Simulation summary

Formula & Symmetry & System & Theory & Remark & Result \\
\hline
rhombohedral Sb$_2$Te$_3$ & - & point defect Cr$_\text{i}$ & r2SCAN+rVV10 & a lower state may be missing & unpaired electrons (charge +1) 5; local moment on the Cr atom (charge +1, in its PAW sphere) 3.59 μB \\
Si$_3$H$_8$* → SiH$_3$SiHSiH$_3$* + H* on Co/Si-terminated CoSi(100) & - & - & harmonic transition-state theory on RPBE//rev-vdW-DF2 & it probably has a faster way to split; no saddle was found on the path & log10 of the backward rate constant in s⁻¹ (300 °C, per site at unit coverages) 7.7; log10 of the reaction probability per collision from the gas (300 °C) 0.0 \\
gas-phase dissociative electron attachment e⁻ + GaMe2(OH) → GaMe(OH)⁻ + CH3 & - & - & ωB97M-V//ωB97X-D3(BJ) & not checked against measurements & thermochemical threshold energy at 0 K 1.82 eV \\
cleavage of the Si–N bond of the silicon nitride cluster model Si(OH)$_3$-NH$_2$ by H$_3$PO$_4$ in aqueous solution & - & 1 M etchant, 3 more waters treated explicitly, associative channel & LC-ωPBE-D3(BJ)/SMD//B3LYP-D4 & this method missed its lab check; the change with temperature is unreliable; ωB97M-V's Si-N barriers are far below those from measured etch rates & log10 of the Eyring rate per bond in s⁻¹ (80 °C, 1 mol/L of etchant) 8.1; log10 of the Eyring rate per bond in s⁻¹ (160 °C, 1 mol/L of etchant) 9.0 \\
amorphous 4:1:1 indium-gallium-zinc oxide & - & H atom (neighbours In at 1.86 Å (which has 5 O), In at 1.90 Å (5 O); nearest O at 2.35 and 2.46 Å) at an O vacancy holding one H (charge 0; as H on metal; the missing O was bonded to 3 In and 1 Ga; nearest metals In at 1.8 Å, In at 1.9 Å, In at 2.5 Å, In at 3.3 Å and In at 3.4 Å) & HSE06 on r2SCAN geometries & a learned potential made the glass; it may ionize in a larger cell; this form is never the stable one in HSE06 & net s spin on the atom (in its PAW sphere) 0.004 electrons \\
polar orthorhombic Hf$_{0.5}$Zr$_{0.5}$O$_2$ (space group Pca2_1) with 6.25% of the cations replaced by Sc and 3.12% by W & - & stress-free, Zr$_{15}$Hf$_{14}$Sc$_2$WO$_{64}$ SQS supercell, one configuration & DFT (r2SCAN) & - & mean static permittivity (at fixed strain) 24.5; static permittivity along the long axis a (at fixed strain) 20.9; static permittivity along b (at fixed strain) 26.7; static permittivity along the polar axis c (at fixed strain) 25.8 \\
CH$_3$CH* → CH$_2$CH* + H* on Al/Ni-terminated NiAl(110) & - & - & rev-vdW-DF2 & not checked against measurements & reaction energy (each species adsorbed separately) -0.08 eV \\
reaction Ru(Cp)* → Ru(cyclo[CCHCHCHCH])* + H* on Ru(10-11) & - & - & RPBE//rev-vdW-DF2 & this method puts whole depositions too far uphill & reaction energy (each species adsorbed separately) 0.53 eV \\
a-InGaZnO$_4$ cooled at a rate of 3 × 10¹² K/s & - & In atom (bonded to 5 O and 1 H; to 5 O without the defect; 2.04 Å from the defect) at interstitial H (charge -1; as H on metal; nearest metals In at 1.9 Å, In at 2.0 Å, Ga at 2.7 Å, Ga at 2.8 Å and Zn at 3.0 Å) & DFT (r2SCAN) & not checked against measurements; a learned potential made the glass; usually not the lowest form at this charge; without the cell's charged background, about 0.2 eV higher per unit of positive charge; with the core hole its sign may differ & initial-state In 1s binding-energy shift (relative to its element's mean in the defect-free film) 0.17 eV; initial-state In 1s binding-energy shift (relative to the same atom without the defect) 0.04 eV \\
wurtzite ZnO & P63mc & Al on Zn's site, charge +1 & DFT (r2SCAN) & - & on-site force constant of Al (softest direction) 23.9 eV/Å²; on-site force constant of Al (intermediate direction) 25.2 eV/Å²; on-site force constant of Al (stiffest direction) 25.2 eV/Å² \\
polar orthorhombic (Pca21) ZrO$_2$ with Sc on 6.25% of the cation sites and F on 3.12% of the anion sites & - & at zero stress, one Zr$_{30}$Sc$_2$O$_{62}$F$_2$ SQS realization, spatially uniform switching, roles of polar and spacer layers exchanged & DFT (PBEsol) & not checked against measurements & energy of the reversed state relative to the start, with the dopants left in place 34.3 meV per formula unit; spontaneous polarization (half the charge switched along c) 52.1 μC/cm² \\
reaction Ni(CH2CHCH)(Cp)* → Ni(Cp)* + CH2CHCH* on Si-terminated NiSi2(111) & - & - & RPBE//rev-vdW-DF2 & DFT didn't follow the whole path & activation barrier from the adsorbed reactant 0.20 eV \\
the reaction SiIOH* → SiOH* + I* on Si-terminated tetragonal MoSi2(112) & - & - & r2SCAN+rVV10//rev-vdW-DF2 & not checked against measurements; the surface itself rearranges & reaction energy (each species adsorbed separately) -0.32 eV \\
ZnO (wurtzite), Na content 8.33% and Ga content 8.33% of cation sites & - & cell and ions relaxed to zero stress, one Zn$_{40}$Na$_4$Ga$_4$O$_{48}$ SQS cell, single ferroelectric domain & hybrid DFT (HSE06) & not checked against measurements & elastic constant C11 194 GPa; elastic constant C12 108 GPa; elastic constant C13 93 GPa; elastic constant C33 185 GPa; elastic constant C44 41 GPa \\
CH$_2$CHCHC* on Si-terminated t-WSi$_2$(112) & - & - & r2SCAN+rVV10//rev-vdW-DF2 & the same calculation in rev-vdW-DF2 missed its lab check; the surface itself rearranges & formation energy (against CH4(g) and H2(g)) 3.89 eV \\
C$_2$H$_2$ adsorbate on non-crystalline HfO$_2$ with an areal density of 6.7 OH groups per nm² & - & 0.84 intact molecules per nm² & RPBE-D3//r2SCAN+rVV10 & not checked against measurements; one small patch, and a learned potential made the glass & adsorption energy (negative if bound) -0.50 eV \\